BiScS3 (space group R3c) by r2SCAN+rVV10 → vertical energy gap from the conduction band edge to the next band up 0.17 eV, smallest energy separation to the next band among states near the valence band maximum 0.21 eV, m$_{h}$* along the lightest direction 0.95 m₀, m$_{h}$* along the heaviest direction 1.03 m₀, absolute VBM offset between spin channels 0.00 eV, VB1–VB2 splitting at the VBM 0.57 eV
Al$_{2}$SrO$_{4}$ (space group P2$_{1}$) by r²SCAN → vertical energy gap from the conduction band edge to the next band up 2.15 eV, smallest energy separation to the next band among states near the valence band maximum 0.00 eV, m$_{h}$* along the lightest direction 4.77 m₀, m$_{h}$* along the heaviest direction 15.07 m₀, absolute VBM offset between spin channels 0.00 eV, VB1–VB2 splitting at the VBM 0.13 eV
W$_{2}$Bi$_{3}$SbO$_{12}$ (space group P1) by r2SCAN+rVV10 → vertical energy gap from the conduction band edge to the next band up 1.00 eV, smallest energy separation to the next band among states near the valence band maximum 0.59 eV, m$_{h}$* along the lightest direction 1.70 m₀, m$_{h}$* along the heaviest direction 17.63 m₀, absolute VBM offset between spin channels 0.00 eV, VB1–VB2 splitting at the VBM 0.66 eV
Au2SnO3 (space group P212121) by r²SCAN → vertical energy gap from the conduction band edge to the next band up 0.00 eV, smallest energy separation to the next band among states near the valence band maximum 0.00 eV, m$_{h}$* along the lightest direction 0.52 m₀, m$_{h}$* along the heaviest direction 1.62 m₀, absolute VBM offset between spin channels 0.00 eV, VB1–VB2 splitting at the VBM 0.13 eV
MgZnS2 (space group P-4m2) by r²SCAN → vertical energy gap from the conduction band edge to the next band up 0.72 eV, smallest energy separation to the next band among states near the valence band maximum 0.00 eV, m$_{h}$* along the lightest direction 1.08 m₀, m$_{h}$* along the heaviest direction 1.26 m₀, absolute VBM offset between spin channels 0.00 eV, VB1–VB2 splitting at the VBM 0.00 eV
BaCu2GeS4 (space group P3121) by r²SCAN → vertical energy gap from the conduction band edge to the next band up 0.62 eV, smallest energy separation to the next band among states near the valence band maximum 0.00 eV, m$_{h}$* along the lightest direction 0.92 m₀, m$_{h}$* along the heaviest direction 3.93 m₀, absolute VBM offset between spin channels 0.00 eV, VB1–VB2 splitting at the VBM 0.03 eV